Calculated properties

Formula	Symmetry	Functional	Remark	Lowest photon energy with direct absorption coefficient α_dir ≥ 1 μm⁻¹ [eV]	Calculated blueshift of the absorption onset from the bandgap [eV]	Lowest photon energy with direct absorption coefficient α_dir ≥ 10 μm⁻¹ [eV]	589 nm absorption coefficient due to k-conserving transitions [per μm]	Ideal PCE at 0.5 μm absorber thickness (direct transitions only) [%]
ScAg2Cl5	Cmcm	r²SCAN+rVV10 shifted to the HSE06 gap	-	4.33	0.27	4.51	0.00	0.0
Cs3AgSe2O8	P-3m1	r²SCAN shifted to the HSE06 gap	-	5.16	0.73	5.96	0.00	0.0
C10H22Cl6Ga2Se2	P-1	r²SCAN+rVV10 shifted to the HSE06 gap	-	5.59	0.02	5.82	0.00	0.0
CrPbNaF6	P-31c	r²SCAN+U shifted to the HSE06 gap	-	5.35	0.17	6.89	0.00	0.0
SmLaK2S4	P2/m	r²SCAN+rVV10 shifted to the HSE06 gap	4f levels left out	3.61	0.33	3.80	0.00	0.9
C12H12CoN4O4	C2/c	r²SCAN+rVV10 shifted to the HSE06 gap	-	3.73	0.05	4.04	0.00	0.3
ordered NpBr0.5Cl2.5	Pm	r²SCAN+rVV10 shifted to the HSE06 gap	-	3.76	0.03	5.48	0.00	0.4
MnH2F6	C2/c	r²SCAN+U+rVV10 shifted to the HSE06 gap	-	4.49	0.03	6.08	0.00	0.0
C13H13BrO3S	P-1	r²SCAN+rVV10 shifted to the HSE06 gap	-	4.40	0.03	4.47	0.00	0.0
Sr6TeSe5	C2/m	r²SCAN+rVV10 shifted to the HSE06 gap	-	3.42	0.54	3.73	0.00	1.4
PbRb2GeO4	Pmmn	r²SCAN shifted to the HSE06 gap	-	4.48	0.01	4.64	0.00	0.0
Mn3Sb5O9I3	P-1	r²SCAN+U+rVV10 shifted to the HSE06 gap	-	3.32	0.13	3.70	0.00	2.0